1. Rb3LaBr6 (R-3): DSH calculated band gap 7.81 eV
2. InScAl3N5 (R3m), using the InGaAl3N5 cell parameters: DFT (PBEsol) (remark: without LO-TO splitting) top optical phonon 850 cm⁻¹